According to HSEsol, the (100) surface of Cd4HgSe5 (I-4m2) (8.6 Å film) has a conduction band minimum below the vacuum level of 4.32 eV. According to HSE06, As substituting for Se in Ga2SSeTe (Cc) (1 in 6) (remark: doubtful: it includes the strain energy of another functional's geometry) has a substitutional energy of 2.01 eV. According to v2-sregTM, Nb-site Cd in A15 IrNb3 (1/24 substitution) has a DOS within ~0.4 eV of E_F of 0.720 states/eV per atom. At the r2SCAN level, the (010) CuGa3In surface (P21/m) (7.8-Å-thick slab) shows a mean nearest-neighbor separation of 2.537 Å, a slab thickness d between the centres of the outermost atoms of 6.402 Å and a minimum nearest-neighbour distance of 2.425 Å. According to r2SCAN, a neutral Zr vacancy in rock-salt ZrN (Fm-3m) (32-atom cell, N-rich) (remark: doubtful) has a defect formation enthalpy ΔH_f of -0.99 eV. At the LDA level, BaO3 (Aea2) shows a mean atomic volume of 15.7 Å³ per atom. According to r2SCAN, AlCaGa5Ir (P4mm) has a theoretical density of 6.681 g/cm^3, a mean nearest-neighbor separation of 2.605 Å, a cell parameter a of 4.247 Å, a lattice parameter c of 8.378 Å, an average distance from Ga to its 5 nearest neighbors of 2.625 Å and an average distance from Al to its 5 nearest neighbors of 2.600 Å. According to r2SCAN, Ta2Ru3IrAl2 (P4mm) has a DOS within ~0.2 eV of E_F of 0.474 states/eV per atom. At the HISS level, a neutral U vacancy in AsTeU (P4/nmm) (24-atom supercell) shows a cell spin magnetic moment of 14.02 μB and a maximum atom-resolved spin moment of 1.983 μB. At the PBEsol level, the (110) CoCu2Pt surface (P4mm) (7.5-Å-thick slab) shows a surface energy γ of 2.23 J m⁻². At the HISS level, Pd-site Sb in Pd2Ti (I4/mmm) (1/18 substitution) shows a DOS within ~0.4 eV of E_F of 0.301 states/eV per atom. According to PBEsol, Li-site Zn in AsCuLi2S4 (I-42m) (1/8 substitution) has a substitutional energy of 1.13 eV. According to r2SCAN, Ge2Si7Sn3 (Pm) has a calculated largest eigenvalue gap in the neighborhood of the Fermi level of 0.442 eV and a calculated ε(lowest unoccupied) − ε(highest occupied) of 0.442 eV. At the HSE06 level, the (010) In2O5V surface (Cmcm) (10.7-Å-thick slab) (remark: doubtful: it includes the strain energy of another functional's geometry) shows a surface energy γ of 1.11 J m⁻². According to optB88-vdW, a neutral Te-on-Hg antisite in HgSe2Te (C2/m) (36-atom cell, chemical potentials of the pure elements) (remark: doubtful) has a defect formation enthalpy ΔH_f of 0.92 eV. At the r2SCAN level, Ag-site Cd (next to 4 Ag and 8 Al) in Ag3Al5 (P-4m2) (1/12 substitution) shows a DOS within ~0.4 eV of E_F of 0.351 states/eV per atom.